Simulation summary

Formula	System	Theory	Remark	Segregation energy from a substitutional site in bulk CoSi2 (negative if bound) [eV]
Al on a Co site at the Σ5 (310)[001] symmetric tilt grain boundary of CaF2-type CoSi$_{2}$	solute on the roomiest Co site, 0.89 nm² of boundary per solute atom	r2SCAN	not checked against measurements; the solute relaxes over 1 Å off that site	-1.09